* clean (111) surface of copper, reaction [C6H13S]* + Ru(tmm)(CO)3 → [C6H13S]Ru(tmm)(CO)2* + CO (Ru(tmm)(CO)3 = tricarbonyl(trimethylenemethane)ruthenium) at a full inhibitor layer of hexanethiol (bound by HexSH → C6H13S* + ½ H2; 6.1 per nm²), 1.48 nm² cell, gas at 10 Pa: transition-state theory on rev-vdW-DF2//r2SCAN+rVV10 (remark: not checked against measurements; a structure isn't fully relaxed; from a constrained structure, not a true saddle; its electronic state is in doubt; the final products' energy is unknown; with estimated vibrations) base-10 logarithm of the per-site net rate in s⁻¹ at 150 °C, assuming no competing reactions -113.1, base-10 logarithm of the per-site net rate in s⁻¹ at 250 °C, assuming no competing reactions -91.7, base-10 logarithm of the per-site net rate in s⁻¹ at 350 °C, assuming no competing reactions -77.2
* clean (110) surface of tungsten, reaction [C5H7O2]* + Mo(C6H6)2 → [C5H7O2]Mo(C6H6)* + C6H6 at a full inhibitor layer of acetylacetone (enol) (bound by Hacac → C5H7O2* + ½ H2; 2.7 per nm²), 1.48 nm² cell, gas at 10 Pa: transition-state theory on rev-vdW-DF2//r2SCAN+rVV10 (remark: not checked against measurements; from a constrained structure, not a true saddle; with estimated vibrations) common logarithm of the forward reaction rate coefficient (per second, from the adsorbed state) at 250 °C -6.8
* amorphous HfO2 with 6.7 OH per nm², reaction O-H* + GeCl4 → O-GeCl3* + HCl, 1.19 nm² cell, gas at 10 Pa: transition-state theory on ωB97M-V//r2SCAN+rVV10 (remark: r2SCAN+rVV10 missed its lab check on sticking probabilities; a higher saddle may lie on the way; one patch of a glass that a learned potential made; the saddle may be that of another motion) k_B T² d ln k/dT for the reaction from the adsorbed state at 250 °C 0.49 eV, common logarithm of the forward reaction rate coefficient (per second, from the adsorbed state) at 250 °C 9.8, log10 of the reactive uptake coefficient at 250 °C 0.0
* clean (0001) surface of ruthenium, reaction HfCp(NMe2)3 → C11H22HfN3* + H* (by C-H scission; HfCp(NMe2)3 = (cyclopentadienyl)tris(dimethylamido)hafnium) at a full inhibitor layer of octylphosphonic acid (bound by OctPO3H2 → PC8H18O3* + ½ H2; 5.7 per nm²), 1.57 nm² cell: optB88-vdW//r2SCAN+rVV10 (remark: not checked against measurements; a structure isn't fully relaxed; a surface atom is drawn up, over an unknown barrier; from a constrained structure, not a true saddle) apparent barrier (transition state vs. separated reactants) 8.08 eV, transition-state energy relative to the adsorbed state 8.77 eV, shift of the transition-state energy by the inhibitor, inhibited less uninhibited surface, each at its best site 10.26 eV
* β-Si3N4(0001) with mixed OH/NH termination (6.0 and 6.0 groups per nm², respectively), reaction O-H* + Mo(PhEt)2 → O-Mo(PhEt)(PhEt·H)* (Mo(PhEt)2 = bis(ethylbenzene)molybdenum), 1.50 nm² cell: HSE06-D3(BJ)//r2SCAN+rVV10 (remark: r2SCAN+rVV10 missed its lab check on barriers; a lower path may exist; the slab has a lower form) transition-state energy relative to the adsorbed state 1.64 eV, apparent barrier (transition state vs. separated reactants) 0.65 eV
* amorphous SiO2 with 4.1 OH per nm², reaction C4H11O2Si* + H2O → C4H12O3Si + H* at a full inhibitor layer of butyltrihydroxysilane (bound by Si(nBu)(OH)3 + H* → SiC4H11O2* + H2O; 2.8 per nm²), 1.45 nm² cell, gas at 10 Pa: transition-state theory on optB88-vdW//r2SCAN+rVV10 (remark: r2SCAN+rVV10 missed its lab check on layers' densities and losses; one patch of a glass that a learned potential made; the slab has a lower form) k_B T² d ln k/dT for the reaction from the adsorbed state at 250 °C 1.69 eV, common logarithm of the forward reaction rate coefficient (per second, from the adsorbed state) at 250 °C -4.9, log10 of the reverse rate constant in s⁻¹ at 250 °C 1.6, E_a for desorption of the gaseous product (Arrhenius, 250 °C) 1.43 eV, lg(k_des/s⁻¹) for gaseous product desorption, T = 250 °C 6.1, log10 of the reactive uptake coefficient at 250 °C -13.4
* pristine (100) surface of TiN, Mo(CO)6 adsorbed on a full inhibitor layer of benzenethiol (bound by PhSH → C6H5S* + ½ H2; 2.8 per nm²), less one molecule per cell,, 1.78 nm² cell: optB88-vdW//r2SCAN+rVV10 (remark: not checked against measurements; its electronic state is in doubt) molecular adsorption energy (negative if bound) -1.08 eV
* 4H-SiC(0001) slab with every top-layer silicon atom terminated by one OH group, reaction O-H* + Hf(MeCp)2Me(OMe) → O-Hf(MeCp)2Me* + MeOH (Hf(MeCp)2Me(OMe) = methoxo(methyl)bis(methylcyclopentadienyl)hafnium), 0.98 nm² cell, gas at 10 Pa: transition-state theory on r2SCAN+rVV10 (remark: this method missed its lab check on sticking probabilities; on the hexagonally stacked one of this polytype's two terraces; with estimated vibrations) log10 of the first-order pre-exponential factor for reaction of the adsorbed species in s⁻¹ at 250 °C 10.4, common logarithm of the forward reaction rate coefficient (per second, from the adsorbed state) at 250 °C -5.6